{"formula": "Co2Ba3F12", "sg": "Pn-3m, No. 224", "case": "element: F", "xc": "r²SCAN-L", "average ¹⁹F absolute shielding σ_iso [ppm]": 545, "site-to-site variation in ¹⁹F isotropic magnetic shielding [ppm]": 0}
{"formula": "PtCo4", "sg": "I4/m, No. 87", "xc": "DFT (r2SCAN)", "ρ_calc [g cm⁻³]": 12.05, "energy relative to the most stable decomposition products [meV atom⁻¹]": 58, "cohesive energy [eV atom⁻¹]": 4.95, "electronic DOS g(E_F) [per eV per atom]": 0.92}
{"formula": "Sn2TeS3Cl2", "sg": "P1, No. 1", "xc": "r²SCAN+rVV10", "formation energy per atom [eV atom⁻¹]": -0.6}
{"formula": "Zn5HgSi6As12", "sg": "I-4, No. 82", "case": "gap: own, wavelength: 800, thickness: 500", "xc": "r²SCAN with independent particles and r²SCANh's gap, where absorption reaches 1 per μm", "absorption onset (α = 1 μm⁻¹) [eV]": 2.03}
{"formula": "BeIr2BaB", "sg": "I4mm, No. 107", "xc": "Meep, on r²SCAN", "extinction ratio of the wire grid at 248 nm [dB]": 26.0, "wire-grid transmittance T at λ = 248 nm [%]": 45}
{"formula": "Al13Be5C4N11", "sg": "P3m1, No. 156", "xc": "r²SCAN+rVV10", "volume per atom [Å³ per atom]": 10}
{"formula": "Au5Si3", "sg": "Pnc2, No. 30", "xc": "DFT (r2SCAN)", "volume per atom [Å³ per atom]": 18}
{"formula": "Co7Ge", "sg": "Fm-3m", "case": "(331) surface", "xc": "DFT (r2SCAN)", "γ_surf [J/m2]": 2.3}
{"formula": "Cu4Pr3Ba", "sg": "P-6m2, No. 187", "xc": "r²SCAN+rVV10", "ρ_calc [g cm⁻³]": 6.14, "energy relative to the most stable decomposition products [meV atom⁻¹]": 32, "electronic DOS g(E_F) [per eV per atom]": 0.66}
{"formula": "murdochite-type MnMg6O8", "case": "temperature: 300", "xc": "Boltzmann equation in the hybrid HSE06", "remark": "without scattering by spins", "average lattice thermal conductivity at 300 K (HSE06) [W/(m K)]": 15.4, "κ_L along the lowest-κ direction at 300 K (HSE06, BTE) [W/(m K)]": 15.38, "κ_L,max/κ_L,min at 300 K (HSE06, BTE)": 1.00}
{"formula": "MgIn", "sg": "P4/mmm", "xc": "DFT-PBEsol", "net magnetization [μ_B/atom]": 0.0}
{"formula": "Ta3TiAu3O11(10-11) surface", "sg": "R-3c, No. 167", "xc": "DFT (r2SCAN)", "γ_surf [J/m2]": 1.0}
{"formula": "Fe8CrV7Sb8", "sg": "F-43m, No. 216", "xc": "DFT (r2SCAN)", "volume per atom [Å³ per atom]": 17}
{"formula": "Sn2ZnCdCu4S8", "sg": "P-42m, No. 111", "xc": "DFT (r2SCAN)", "lattice thermal conductivity along the a axis at 300 K from the Boltzmann transport equation with r2SCAN [W/(m K)]": 7.41, "κ_L along b at 300 K (r2SCAN, phonon BTE) [W/(m K)]": 7.41, "lattice thermal conductivity along [001] at 300 K obtained by solving the BTE with r2SCAN force constants [W/(m K)]": 5.84, "r2SCAN BTE mean free path Λ_50 at 50% thermal conductivity accumulation at 300 K [nm]": 176.9, "average LTC at 300 K excluding isotope scattering, from r2SCAN Boltzmann transport calculations [W/(m K)]": 6.99, "proportion of heat-carrying phonon scattering due to four-phonon interactions in an r2SCAN BTE calculation at 300 K [%]": 19.8}
{"formula": "Sr4Ca2Cd3Sb6", "sg": "Pm", "xc": "r²SCAN+rVV10", "formation energy per atom [eV atom⁻¹]": -1.0}
{"formula": "SrMn2GaAs3", "sg": "R3m", "case": "double counting: fixed, bands: r2scan, kelvin: 600", "xc": "r²SCAN+DMFT at 600 K with a fixed double counting, paramagnetic, with an assumed rate for phonons", "remark": "with mostly assumed scattering", "electrical resistivity at 600 K from dynamical mean-field theory [micro-ohm cm]": 968, "paramagnetic DMFT Seebeck coefficient at 600 K [μV/K]": -23}
{"formula": "Sc6MgS8", "sg": "Fm-3m, No. 225", "xc": "r²SCAN+rVV10", "volume per atom [Å³ per atom]": 19}
{"formula": "Pt4AsTe2", "sg": "R3m, No. 160", "xc": "r²SCAN+D4", "calculated energy band gap [eV]": 0.0}
{"formula": "Au2Pt2Li11", "sg": "P4/mmm, No. 123", "xc": "DFT (r2SCAN)", "shear modulus μ [GPa]": 18, "elastic modulus [GPa]": 48}
{"formula": "Ag4Mg2Ac", "sg": "I4/mmm, No. 139", "xc": "DFT (r2SCAN)", "shear modulus μ [GPa]": 25, "elastic modulus [GPa]": 66}
{"formula": "Ca3Ag4I10", "sg": "C2/m", "xc": "Meep, on r²SCAN with the gap of HSE06", "extinction ratio of the wire grid at 193 nm [dB]": 51.3, "wire-grid transmittance T at λ = 193 nm [%]": 28}
{"formula": "CdMgGe2P4", "sg": "I-4, No. 82", "xc": "hybrid DFT (HSE06)", "aa component of the lattice thermal conductivity tensor at 300 K (phonon Boltzmann equation, DFT-HSE06) [W/(m K)]": 14.91, "κ_L along b at 300 K (BTE, HSE06) [W/(m K)]": 14.91, "lattice thermal conductivity along the c axis at 300 K (BTE, HSE06) [W/(m K)]": 14.13, "mean free path above which phonons carry half of the heat at 300 K (Boltzmann transport, HSE06) [nm]": 323.8, "mean phonon thermal conductivity κ_ph at 300 K for isotopically pure material (Boltzmann transport, HSE06) [W/(m K)]": 15.34, "fractional four-phonon scattering rate Γ_4/Γ_tot of heat-carrying phonons at 300 K from the HSE06 Boltzmann transport equation (BTE) [%]": 8.0}
{"formula": "Pt5Hf4SnS20", "sg": "P2/m", "xc": "r²SCAN+rVV10", "calculated energy band gap [eV]": 0.9}
{"formula": "NiGeTe", "sg": "P2_13, No. 198", "xc": "DFT (r2SCAN)", "K_0 [GPa]": 98}